DFT results

With r2SCAN meta-GGA, we obtain for monoclinic V₃Ni₉Cu₄ (#11) a bulk modulus B_0 of 217 GPa.

With r2SCAN meta-GGA, we obtain for KRh2GeAs (Cmcm) a bulk modulus B_0 of 45 GPa.